Calculated properties

Formula, Space group, System, Theory, Remark, Result
clean Si(001)-(2×1) surface, -, "band of the symmetric C-H stretch of CH3 bonded to Si (one mode per cell) at the reacting site after the step SiH3CH3(g) → SiH2CH3* + H* (at the two atoms of one dimer (bare Si and bare Si)), lateral cell size 2.4 nm²", PBEsol, not checked against measurements; the product may have lower forms, per-cell infrared absorption intensity for light polarized normal to the surface 0.0 km/mol
amorphous In-Ga-Zn oxide (In:Ga:Zn = 4:2:3), -, "O atom (bonded to 3 In at 2.04 to 2.13 Å), defect-free, quenched sample 5", HSE06 on r2SCAN geometries, such values missed their lab check; a learned potential made the glass, ¹⁷O quadrupolar coupling constant C_Q 5.51 MHz
non-crystalline HfO2 on top of a single MoS2 monolayer, -, "O vacancy (charge +2; 2.1 Å into the amorphous HfO2 from the interface; nearest its centre are O at 1.7 Å, Hf at 2.3 Å and O at 2.3 Å) in a stack", PBEsol on HSE06+D3(BJ) geometries, atoms' shifts narrowly missed their lab check; one small model of the interface, "defect-induced Hf 4f core-level binding-energy shift without final-state effects, for an individual atom 3.9 Å from the defect centre 0.42 eV; defect-induced O 1s core-level binding-energy shift without final-state effects, for an individual atom 4.0 Å from the defect centre 0.42 eV; defect-induced Hf 4f core-level binding-energy shift without final-state effects, for an individual atom 4.1 Å from the defect centre 0.52 eV; defect-induced O 1s core-level binding-energy shift without final-state effects, for an individual atom 4.2 Å from the defect centre 0.80 eV"
Pt(111)/wz-Al0.67Sc0.33N(0001)/Pt(111) heterostructure under short-circuit conditions, -, "8 cation planes thick, ordered alloy with zigzag chains of the rarer cation, fcc Pt strained to fit the film, abrupt single-domain model, with 2/3 N added for each outermost cation at its top interface, polarized away from the top interface", PBEsol on r2SCAN+rVV10 geometries, the same calculation in HSE06 missed its lab check; an electrode reconstructed, electron injection barrier at the electrode from which the polarization points away 1.97 eV; electron Schottky barrier height with polarization pointing toward the interface 1.80 eV; φ_Bp at the interface where P points from the electrode into the film 0.81 eV; Schottky barrier for holes Φ_Bp (P toward the contact) 0.98 eV
bare tungsten(110), -, "reaction PhSH → SPh* + H* (by S-H scission; PhSH = benzenethiol), cell footprint 1.13 nm², gas pressure set to 10 Pa", transition-state theory on r2SCAN+rVV10, this method missed its lab check on sticking probabilities; an upper limit; no saddle was found, "log10(net TOF / s⁻¹) at 150 °C, without competing reactions 4.4; log10(net TOF / s⁻¹) at 250 °C, without competing reactions 4.3; log10(net TOF / s⁻¹) at 350 °C, without competing reactions 4.3; log10(net TOF / s⁻¹) at 450 °C, without competing reactions 4.3"
gaseous toluene, -, -, binary-encounter-Bethe (BEB) theory on Hartree-Fock orbitals with an ωB97M-V threshold, not checked against measurements, "σ_ion (total, electron impact, 10 eV) 0.388 Å²; σ_ion (total, electron impact, 12 eV) 1.14 Å²; σ_ion (total, electron impact, 15 eV) 2.47 Å²; σ_ion (total, electron impact, 20 eV) 5.60 Å²; σ_ion (total, electron impact, 30 eV) 10.4 Å²; σ_ion (total, electron impact, 50 eV) 14.5 Å²"
"reaction Si(OSiH3)F2-OSiH3 + HF + HCl (aq, Si-O cleavage, SiO2 cluster model)", -, "1 M pre-complexed etchant, +3 explicit H2O, associative route", ωB97M-V/SMD//B3LYP-D4, this method missed its lab check, Gibbs free energy of activation ΔG‡ at 25 °C for the greatest climb from the reactants or any previously reached minimum 47.4 kJ/mol; log10 of the per-bond transition state theory rate in s⁻¹ at 25 °C with 1 M preformed etchant complex 4.5
HF on Ge(100)-(2×1) bearing an OH–H pair on every dimer in the same-side (non-alternating) arrangement along the row, -, "non-dissociative adsorption, θ = 0.78 nm⁻²", rev-vdW-DF2//r2SCAN+rVV10, not checked against measurements, E_ad (negative values indicate attraction to the surface) -0.76 eV
pristine (001) facet of monoclinic-phase WO3, -, "ordered monolayer of the thiol C2H6S (R-SH → RS* + H*, R = ethyl, H* on a surface anion), molecular coverage 1.84 nm⁻², 1 per periodic cell", optB88-vdW on rev-vdW-DF2 geometries, "not checked against measurements; protons moved, so the layer isn't quite the equation's product", reaction energy per molecule relative to the uncoated surface and gas-phase molecules (negative = favorable) -1.18 eV
dissociation of adsorbed SiCl2I2 into SiCl2I* and I* on Si-terminated t-MoSi2(112) (tetragonal), -, -, harmonic transition-state theory on RPBE//rev-vdW-DF2, -, "300 °C reverse rate constant per site at unit coverages, log10(k/s⁻¹) -0.5; log10 of the reaction probability per gas-surface collision at 300 °C -6.5"
a-InGaZnO4, -, "O atom (bonded to 2 In and 1 Ga; to 2 In and 2 Ga without the defect; 2.08 Å from the defect) at an O vacancy (charge +2; the missing O was bonded to 2 In and 1 Ga; nearest metals Ga at 2.1 Å, In at 2.5 Å, In at 2.5 Å, Ga at 2.6 Å and Ga at 3.3 Å)", r2SCAN, such values missed their lab check; a learned potential made the glass, ¹⁷O quadrupolar coupling constant C_Q 5.71 MHz; asymmetry parameter η of the electric field gradient tensor 0.05
"Si0.5Ge0.5(100), with OH on each dimer's Si and H on its Ge, on alternate sides of the row", -, "surface Ge atom (bonded to H, 2 Ge and Si, and to Mo of the adsorbate; 1.7 Å below the adsorbate-free surface's top heavy atom) beside reacted MoO2Cl2 (split into Cl2MoO (on Ge and H) and O (on Ge and Si)), coverage 0.82 per nm²", HSE06 ΔSCF on r2SCAN+rVV10 geometries, "its lab check passed, but had no case like this; one random arrangement of the alloy; a 3p hole stands in for the 3d one; other products may be lower", Ge 3d5/2 XPS binding energy referred to the vacuum level of the surface before adsorption and calibrated to a single measured peak 33.61 eV; Ge 3d5/2 core-level shift with respect to the substrate line 0.19 eV
"N-doped amorphous In-Zn-O (one N_O, In:Zn = 5:1)", -, "site: O, original coordination: 2 Zn (1.97, 2.01 Å) + 2 In (2.16, 2.18 Å), Fermi level: CBM, reference states: ½N2 and ½O2", r2SCAN, "a learned potential made the glass; not checked against measurements, and a related check on crystals missed; one site in one model; in a larger cell the conduction band may take its electrons", charged-state formation energy (q = +1) 5.14 eV
"amorphous mixed oxide of indium, gallium and zinc in the atomic proportions 2:1:3", -, "Zn atom (bonded to 4 O; 3.49 Å from the defect) at interstitial H (charge +1; as a hydroxyl; nearest metals In at 2.3 Å, Zn at 2.5 Å, In at 2.6 Å, Zn at 3.0 Å and In at 3.1 Å)", r2SCAN, such values missed their lab check; a learned potential made the glass, ⁶⁷Zn quadrupolar coupling constant C_Q 34.1 MHz; asymmetry parameter η of the electric field gradient tensor 0.80
gas-phase silyl-transfer TS leading from the reactants Pt(CH3)2(CO)2 and SiH4 to the products Pt(SiH3)(CH3)(CO)2 and CH4, -, step 1 of the 2-step singlet mechanism, ωB97X-D3(BJ), -, absolute value of the imaginary frequency 258 cm^-1; Pt–H bond length (additional bond between the reactants) 1.73 Å; MBO(Pt–H) for the additional bond between reactants 1 and 2 0.33; Hirshfeld charge of the first reactant fragment 0.07 e
reaction Pt(CH3)2(CO)2(g) + SiH4(g) → PtSi(s) + 2 CO(g) + 2 H2(g) + 2 CH3(g), -, -, ωB97M-V with measured sublimation enthalpies and rev-vdW-DF2's formation energy of the solid, this method missed its lab check, reaction enthalpy at 298 K 1.35 eV
interstitial H in amorphous In-Ga-Zn oxide (In:Ga:Zn = 5:1:3), -, "charge +1, as a hydroxyl whose O is bonded to In at 2.09 Å, In at 2.15 Å, with the next O 1.69 Å from H", r2SCAN, a learned potential made the glass; this method's wavenumbers just missed their lab check, harmonic ν(O-H) 2996 cm^-1; r(O–H) 1.002 Å; net charge on H by Bader partitioning 0.62 e
MoO2Cl2* → MoOCl2* + O* on Mo(110) already carrying 7.1 × 10¹⁴ CH3/cm², -, simulation cell of 1.12 nm² in the surface plane, optB88-vdW//rev-vdW-DF2, the same calculation in rev-vdW-DF2 missed its lab check on clean surfaces' barriers; the saddle has no imaginary mode on a rigid slab, energy barrier for the surface reaction from the adsorbed initial state 0.18 eV; TS energy vs. gas-phase reactant -2.59 eV; ΔE_TS relative to the clean surface (gas-phase reference for both) 2.12 eV
amorphous ternary oxide containing indium and gallium in a mole ratio of 1 to 1, -, "O atom (bonded to 3 In and 1 Ga; 3.90 Å from the defect) at interstitial H (charge -1; as a hydroxyl; nearest metals Ga at 2.4 Å, Ga at 2.5 Å, In at 2.7 Å, In at 2.7 Å and Ga at 2.7 Å)", r2SCAN, "not checked against measurements; a learned potential made the glass; metals trap two of the electrons, and in HSE06 such forms are almost never as stable as charge +1; includes a lasting rearrangement of the glass; without the cell's charged background, about 0.2 eV higher per unit of positive charge; with the core hole its sign may differ", initial-state chemical shift of the O 1s binding energy from its mean in the defect-free film 0.14 eV; initial-state O 1s core-level binding energy shift relative to the same atom in the defect-free structure 0.13 eV
gaseous CHBr2, -, name: dibromomethyl radical, ωB97X-D3(BJ), -, C–H distance 1.079 Å; carbon–bromine distance (centre to ligand) 1.844 Å; Br–C–Br angle 120 °; ∠Br–C–H 118 °
[BiCl(H2O)7]²⁺(aq), -, "dodecahedral geometry, singlet state", ωB97M-V/SMD//B3LYP-D4 with 12 explicit outer waters, -, total charge on the outer waters from IAO population analysis 0.52 e
cassiterite (SnO2), -, "As at the Sn position (As(Sn)), q = +1, defect density 1×10²⁰ cm⁻³, without phonon-carrier scattering", r2SCAN + T-matrix and Boltzmann transport, this method missed its lab check on dopants that give free carriers; the defect's scattering is probably a little low, mean inverse phonon lifetime at 1.5 THz from defect-induced force-constant changes alone 0.22 ns⁻¹; mean inverse phonon lifetime at 2 THz from defect-induced force-constant changes alone 0.79 ns⁻¹; mean inverse phonon lifetime at 3 THz from defect-induced force-constant changes alone 12 ns⁻¹; mean inverse phonon lifetime at 4 THz from defect-induced force-constant changes alone 31 ns⁻¹; mean inverse phonon lifetime at 6 THz from defect-induced force-constant changes alone 51 ns⁻¹; mean inverse phonon lifetime at 8 THz from defect-induced force-constant changes alone 95 ns⁻¹
"O vacancy next to 2 substitutional N on 2 neighboring O sites, near the interface of amorphous SiO2 on amorphous InGaZnO4", -, "a-InGaZnO4 side of interface 1, d = 1.3 Å", HSE06, one site in one model; a metastable level; the glass itself may hold the carrier; includes a wider rearrangement of the stack; an unsure charge correction; this method missed its lab check, "E(+2/+1) − E_V, with E_V of amorphous InGaZnO4 2.25 eV"
amorphous SiO2 with 4.1×10¹⁴ OH/cm², -, "RuO4 adsorbed on a full inhibitor layer of trimethoxy(phenyl)silane (bound by SiPh(OMe)3 + H* → SiC8H11O2* + CH4O; 2.1 per nm²), lateral cell area: 1.45 nm²", rev-vdW-DF2//r2SCAN+rVV10, not checked against measurements; one patch of a glass that a learned potential made; the slab has a lower form, "adsorption energy for molecular (undissociated) adsorption, negative if favorable -0.41 eV"
hexagonal La2O3, P-3m1, "Hf on La's site next to a vacancy of La, in the lowest form on its migration path", r2SCAN, a rival form or path lies close; not checked against measurements, "P_min (q = -2, E_F at VBM), lowest principal value of the elastic dipole tensor P_ij (P > 0 for expansion) -5.7 eV; second-largest principal value of the elastic dipole tensor P_ij at q = -2 with the Fermi level at the valence band edge (positive sign for expansion) -1.7 eV; largest elastic dipole eigenvalue at charge -2, Fermi energy at the valence-band maximum (positive if the lattice expands) 2.5 eV"
hcp Ru, P6_3/mmc, substitutional Li (Li(Ru)), RPBE, the same calculation in PBEsol missed its lab check, "defect relaxation volume -1.1 Å³; strain derivative of the formation energy under tensile biaxial strain in the (001) plane 49 meV/%; ∂E_form/∂ε for [100] uniaxial loading with free lateral relaxation, tensile strain positive 18 meV/%"
single In atom on free-standing monolayer 1H-MoSe2 with one Se of the top layer substituted by O, -, "adsorption from the upper side, relaxed", r2SCAN+rVV10, -, electrons lost by In according to Bader charge analysis 0.79 e; minimum In–O distance 2.24 Å
2H-WSe2, -, "Nb at the W position (Nb(W)), chemical potentials referenced to the elemental phases", HSE06, a hybrid suits this metal reservoir poorly; not checked against measurements, ΔH_f (E_F = E_VBM + E_g/2) -1.64 eV; defect charge state q (E_F at midgap) -1 e; formation energy at the VBM for charge state 0 -1.04 eV; formation energy at the VBM for charge state -1 -0.89 eV
"amorphous mixed oxide of indium, gallium and zinc in the atomic proportions 2:3:1", -, "O atom (bonded to 3 Ga; 2.26 Å from the defect) at an O vacancy holding two H (charge +2; as one H on metal and a hydroxyl; the missing O was bonded to 1 In and 2 Ga; nearest metals Ga at 2.0 Å, In at 2.0 Å, Ga at 2.5 Å, Zn at 3.5 Å and Ga at 3.5 Å)", LAK on r2SCAN geometries, such values missed their lab check; a learned potential made the glass, ¹⁷O quadrupolar coupling constant C_Q 5.13 MHz
the gas-phase dissociative electron attachment e⁻ + HfOF2 → HfF2 + O⁻, -, -, r2SCAN-D4//ωB97X-D3(BJ), not checked against measurements; the spin-orbit correction may lower a closed shell slightly too much, 0 K thermochemical threshold energy 5.61 eV
bare TiN(100) surface, -, "(tert-butyl)(dimethylamino)dimethylsilane adsorbed, lateral cell area: 1.16 nm²", RPBE//r2SCAN+rVV10, not checked against measurements, "adsorption energy for molecular (undissociated) adsorption, negative if favorable 0.81 eV"
freestanding anatase (I41/amd) TiO2 (112) slab with 2 cation layers, -, clean surface, r2SCAN+rVV10, "not checked against measurements; the film left that phase as it relaxed, and what it became depends on the search; these methods wrongly put other TiO2 phases below rutile", relative energy with respect to the bulk rutile phase (P42/mnm) 813.1 meV per cation